Computed values

## gas-phase reaction [Hf(OH)4]2 → 2 Hf(OH)4
a collision-limit estimate on CCSD(T)//PBE0-D3(BJ) results
remark: not checked against measurements
upper bound on log10(k∞/s⁻¹) at 200 °C: 4.4
upper bound on log10(k∞/s⁻¹) at 300 °C: 7.4
upper bound on log10(k∞/s⁻¹) at 400 °C: 9.4

## wurtzite-structure GaN with 33.3% of its cation sites occupied by Er, zero stress, one Ga32Er16N48 SQS supercell, coherent switching path through the planar layered-hexagonal structure
DFT (r2SCAN) results
remark: not checked against measurements
polarisation switching barrier: 258.0 meV per formula unit
energy of the switched state relative to the initial state, with the dopant sites unchanged: 1.3 meV per formula unit
Ps along c (ΔP/2): 108.4 μC cm⁻²

## isolated Zn atom on substrate-free single-layer h-BN with a 21.8° misorientation tilt boundary of pentagons and heptagons having homonuclear N-N bonds
rev-vdW-DF2 on r²SCAN+rVV10 geometries results
remark: not checked against measurements
Ea for penetration of the sheet from above, from the landing site: 3.36 eV
through-sheet diffusion barrier from below, starting at the landing site: 3.31 eV

## H-passivated Ge(110), reaction SiH3(g) + H* → SiH4(g) (abstraction by a radical) at a surface Ge atom, slab model with a 1.36 nm² lateral cell
r²SCAN+rVV10 results
remark: this method missed its lab check on barriers; no saddle was found; the barrier from the intact adsorbed state is unknown
activation barrier from the start of the path: 0.00 eV
energetic span δE, max(Ej − Ei) with state j after state i, desorption included: 0.15 eV

## reaction RuCp2* → Ru(Cp)* + (Cp)* on Ru(0001) precovered with 5.0 O per nm², slab area 1.59 × 10⁻¹⁴ cm² per cell
harmonic transition-state theory on RPBE//rev-vdW-DF2 results
remark: DFT didn't follow the whole path; may be too fast, as any rise to the separated fragments isn't counted; the reactant is unbound in this method, so this means little
log10 of the forward rate constant in s⁻¹ at 200 °C: -6.2
log10 of the forward rate constant in s⁻¹ at 300 °C: -3.0
log10 of the forward rate constant in s⁻¹ at 400 °C: -0.8

## 2×1-reconstructed Si0.5Ge0.5(100) surface, one Cl per dimer atom, etch step (*Si)GeCl3 + *Si-Cl → *Si-*Si + GeCl4(g), where the two that stay were already bonded before the step (GeCl4 leaving, with a neighbour's Cl; once the site has reacted with 2 Cl2), initial first coordination shell of one Ge: Cl at 2.17, 2.17, 2.17 Å and Si at 2.52 Å, in-plane cell area 1.22 nm²
r²SCAN+rVV10 results
remark: not checked against measurements; includes the strain of a crowded layer; one random arrangement of the alloy
ΔEr to the separated products at the best site found: 0.22 eV
reaction energy with the products still adsorbed: 0.01 eV

## non-crystalline InGaZnO4, Zn atom (with a share of the trapped electrons; neighbours O at 1.92, 1.96 and 2.01 Å; nearest metal In at 2.63 Å; 2.15 Å from the defect) at an O vacancy holding one H (charge -1; as H on metal; the missing O was bonded to 2 In and 1 Zn; nearest metals In at 1.9 Å, Zn at 2.2 Å, In at 2.2 Å, Ga at 3.3 Å and Ga at 3.6 Å)
DFT (r2SCAN) results
remark: a learned potential made the glass; it may ionize in a larger cell; metals trap two of the electrons, and in HSE06 such forms are almost never as stable as charge +1; includes a lasting rearrangement of the glass
gain ΔNs in sphere-integrated s-state occupation, referenced to the same atom in the defect-free system: 0.07

## monoclinic HfO2 in P21/c, substitutional Li on the Hf site, charge state -3
DFT (r2SCAN) results
remark: such values missed their lab check, which had only other elements; the frozen core may make Hf's shifts 10 to 20% too large
initial-state Hf 4f BE shift vs. pristine bulk (one atom, 3.0 Å from defect center): -0.86 eV
Hf 4f core-electron binding energy shift ΔCEBE referenced to defect-free bulk (initial-state model, mean of 2 atoms at a distance of 3.4 Å from the defect centre): -0.80 eV
Hf 4f core-electron binding energy shift ΔCEBE referenced to defect-free bulk (initial-state model, mean of 3 atoms at a distance of 3.5 Å from the defect centre): -0.68 eV

## α-cristobalite SiO2(101) with 4.9 Q³ silanols/nm², adsorbed product of the step O-Hf(NEt2)3* + H2O → O-Hf(NEt2)2(OH)* + HNEt2 (earlier: Hf(NEt2)4 binds at O-H and loses NEt2 as HNEt2), 0.61 nm⁻² coverage
r²SCAN on r²SCAN+rVV10 geometries results
remark: the product may have lower forms
adsorption-induced vacuum level shift ΔE_vac (relative to the surface without adsorbate): -0.32 eV

## H at an interstitial site in amorphous In-Ga-Zn oxide (In:Ga:Zn = 1:4:1 at. ratio), charge state q = +1, hydroxyl with r(O–Ga) = 1.93, 1.98 Å and r(H···O) = 1.6 Å to the next O
DFT (r2SCAN) results
remark: a learned potential made the glass; this method's wavenumbers just missed their lab check
harmonic O-H stretching frequency: 2992 1/cm
bond length d(O-H): 1.003 Å
QB(H): 0.63 e

## B at the coincidence interface of Rh(111) with β-Si3N4(0001), one solute atom per 1.56 nm², matched at 25:3 surface cells, rotated by 30°, Si3N4 strained by 2% and 2%
RPBE results
remark: the same calculation in r2SCAN missed its lab check; an idealized interface, with no sites tried inside the Si3N4
solute-induced change in the work of separation per solute atom in the Rice-Wang model, solute on the Rh side after fracture (negative = embrittling): 0.53 eV

## a single Cu adatom on β-Si3N4(10-10) with 4.5 NH2 and 4.5 NH per nm², unreacted with the surface
r²SCAN+rVV10 results
remark: this method missed its lab check; may include a change of the surface itself
energy released on adsorbing a free atom from vacuum (positive if exothermic): 1.27 eV

## H transfer to the surface, SiHOC(CH3)(CHC(CH3)(O))* → SiOC(CH3)(CHC(CH3)(O))* + H*, on Mo(321)
r²SCAN+rVV10//rev-vdW-DF2 results
remark: not checked against measurements
reaction energy with each species adsorbed separately: -0.59 eV

## non-crystalline Al2O3 with 7.2 surface OH groups per square nanometer, reaction O-H* + AlMe2(OiPr) → O-AlMe2* + iPrOH (AlMe2(OiPr) = isopropoxodimethylaluminium) at a full inhibitor layer of acetylacetone (enol) (bound by Hacac + OH* → C5H7O2* + H2O; 3.6 per nm²), less one molecule per cell,, 1.11 nm² supercell, gas pressure 10 Pa
transition-state theory on rev-vdW-DF2//r²SCAN+rVV10 results
remark: not checked against measurements; from a constrained structure, not a true saddle; one patch of a glass that a learned potential made; the slab has a lower form; with estimated vibrations
log10 of the site-normalised net rate (s⁻¹) at 150 °C, parallel reactions not considered: 3.5
log10 of the site-normalised net rate (s⁻¹) at 250 °C, parallel reactions not considered: 2.4
log10 of the site-normalised net rate (s⁻¹) at 350 °C, parallel reactions not considered: 1.6

## an O vacancy with added N near the interface of amorphous HfO2 on amorphous In3GaZn2O8, 6.4 Å into the amorphous In3GaZn2O8 from interface 1
TASK results
remark: one site in one model; the glass itself may hold the carrier; includes a wider rearrangement of the stack; the same calculation in HSE06 missed its lab check
Fermi level above the amorphous In3GaZn2O8 VBM at which charge states +3 and +2 have equal formation energy: 0.57 eV
Fermi level above the amorphous In3GaZn2O8 VBM at which charge states +2 and 0 have equal formation energy: 0.74 eV
Fermi level above the amorphous In3GaZn2O8 VBM at which charge states +2 and -1 have equal formation energy: 0.76 eV

## isolated Zr atom on substrate-free 1H-MoS2 single layer with two side-by-side through-thickness S divacancies
HSE06+rVV10 on r²SCAN+rVV10 geometries results
remark: not checked against measurements; a trap on the path costs more to leave; assumes that the spin changes freely; leaving the opening costs more
out-of-plane migration barrier through the layer from the landing site: 2.17 eV

## gas-phase dissociation TeH(SiMe3)⁻ → Te(SiMe3)⁻ + H
ωB97M-V//ωB97X-D3(BJ) results
remark: not checked against measurements; the ion is at best metastable
dissociation energy D_0: 0.30 eV

## Ti on free-standing pristine 1L h-BN under +4% biaxial strain (tensile)
HSE06+rVV10 on r²SCAN+rVV10 geometries results
remark: the same calculation in r2SCAN+rVV10 missed its lab check
binding energy at the most stable site, relative to the free atom (positive = bound): 0.90 eV
ETS (through-sheet penetration, free atom = 0): 2.47 eV

## bixbyite In2O3 in Ia-3, interstitial Pd
DD-RSH-CAM results
remark: a further charge may be stable; a lower state may be missing; this method missed its lab check
highest thermodynamically stable charge state: 4 e
lowest stable defect charge state: 0.00 e

## W substituting for Ni at the (110) twin boundary in MnP-type NiSi, substituting for Ni 2.7 Å from the boundary plane, one solute atom per 0.68 nm²
DFT (r2SCAN) results
remark: not checked against measurements
solute binding energy relative to a substitutional site in bulk NiSi, negative if bound: -0.21 eV

## amorphous oxide with a metal composition of In:Ga:Zn = 1:3:2, O atom (bonded to 1 In, 1 Ga and 1 Zn; 3.36 Å from the defect) at interstitial H (charge -1; as H on metal; nearest metals Zn at 1.8 Å, In at 1.8 Å, Ga at 2.6 Å, Zn at 2.9 Å and Zn at 3.0 Å)
DFT (r2SCAN) results
remark: not checked against measurements; a learned potential made the glass; usually not the lowest form at this charge; without the cell's charged background, about 0.2 eV higher per unit of positive charge; with the core hole its sign may differ
O 1s XPS binding energy shift (initial-state approximation) referenced to the mean of all O sites in the defect-free film: -0.14 eV
O 1s BE shift (initial state only, same atom, defective minus pristine): -0.05 eV

## Si dangling bond (backed by two Si and one Ge) with added H near the interface of SiO2 on Si0.75Ge0.25(110) strained to Si, within Si0.75Ge0.25, 0.9 Å from interface no. 2
DFT (r2SCAN) results
remark: one site in one model; shallow levels aren't counted; a lower structure may be missing
charge state stable throughout the band gap of Si0.75Ge0.25: 0.00 e

## one Ir atom on free-standing graphene with a trivacancy, where it lands
r²SCAN+rVV10 results
net atomic charge of Ir from Bader analysis: 0.72 e
minimum Ir–C separation: 1.98 Å

## isolated Ar⁰–K⁰ atom pair, lowest of the calculated electronic states
scalar-relativistic r²SCAN results
ε_HOMO(R = 0.15 Å): -6.39 eV
ε_HOMO(R = 0.2 Å): -5.37 eV
ε_HOMO(R = 0.25 Å): -3.65 eV
ε_HOMO(R = 0.3 Å): -3.00 eV
ε_HOMO(R = 0.35 Å): -2.71 eV
ε_HOMO(R = 0.4 Å): -1.15 eV

## amorphous ternary oxide containing indium and zinc in a mole ratio of 1 to 1, O atom (of a hydroxyl; neighbours Zn at 1.99 Å (which has 4 O), In at 2.20 Å (6 O), In at 2.27 Å (6 O); H at 1.023 Å; 1.02 Å from the defect) at interstitial H (charge -1; as a hydroxyl; nearest metals Zn at 2.0 Å, In at 2.4 Å, In at 2.7 Å, In at 2.7 Å and In at 3.0 Å)
r²SCAN ΔSCF results
remark: a learned potential made the glass; metals trap two of the electrons, and in HSE06 such forms are almost never as stable as charge +1; without the cell's charged background, about 0.2 eV higher per unit of positive charge
ΔEB(O 1s) with respect to the pristine-film O average: 0.66 eV

## monoclinic (P21/c) ZrO2 with La on 6.25% and Y on 6.25% of cation sites and compensating vacancies on 3.12% of O sites, relaxed lattice parameters and positions (zero stress), one Zr28La2Y2O62 SQS, no configurational averaging
hybrid DFT (HSE06) results
mean static relative permittivity at constant strain: 20.0
minimum principal value of the static relative permittivity tensor at fixed strain: 17.4
intermediate principal static dielectric constant at constant strain: 20.5
ε_max^S (static, largest principal value): 22.1

## amorphous ternary oxide containing indium and zinc in a mole ratio of 5 to 1, O atom (bonded to 3 In and 1 Zn; 3.67 Å from the defect) at an O vacancy (charge +2; the missing O was bonded to 4 In and 1 Zn; nearest metals Zn at 2.2 Å, In at 2.5 Å, In at 2.6 Å, In at 2.7 Å and In at 2.8 Å)
DFT (r2SCAN) results
remark: such values missed their lab check; a learned potential made the glass
¹⁷O quadrupole coupling constant (C_Q): -3.04 MHz
asymmetry ηQ of the quadrupole coupling tensor: 0.60

## gas-phase reaction CuCl(PMe3) → CuCl + PMe3
ωB97M(2)//PBE0-D3(BJ) results
remark: this method missed its lab check
reaction enthalpy for bond cleavage at 298 K: 241.2 kJ/mol

## CuAu-type LiBi
PBEsol + Boltzmann transport results
remark: the same calculation in r2SCAN missed its lab check
a-axis electron mean free path at 295 K, ρλ/ρph: 11.2 nm
EMFP at 295 K, ∥ c (ρλ product / phonon-limited resistivity): 7.58 nm
current-weighted electron mean free path along the a axis at 295 K: 11.2 nm
current-weighted electron MFP along c at 295 K: 8.78 nm

## gas-phase dissociation GeF(dmamp) → Ge(dmamp) + F, dmamp: 1-dimethylamino-2-methyl-2-propoxo
ωB97M-V//ωB97X-D3(BJ) results
remark: not checked against measurements
dissociation energy at 0 K: 5.78 eV

## SiH3 adsorbed on the CH3CH(CH3)O-precovered, Si-terminated C54-TiSi2(111) surface (4.4 CH3CH(CH3)O/nm²), slab area 1.36 × 10⁻¹⁴ cm² per cell
rev-vdW-DF2 results
remark: the surface itself rearranges; an adsorbed state may be short-lived; the layer has a lower arrangement that the search missed; the search may have missed a lower arrangement of the layer
shortest adsorbate-surface Si-Si bond length: 2.29 Å
d(Si_ads–Ti_surf), shortest: 2.70 Å
d(H_ads–Ti_surf), shortest: 1.89 Å
r_max(Si–H), adsorbate-internal bonds: 1.62 Å

## gas-phase reaction Al(dmap)Cl2 → Al(CH3N(CH2)CH3)Cl2 + CH3CHO, dmap: 1-dimethylamino-2-propoxide
r²SCAN-D4//PBE0-D3(BJ) results
remark: not checked against measurements
enthalpy change for the reaction at 298 K: 270.4 kJ/mol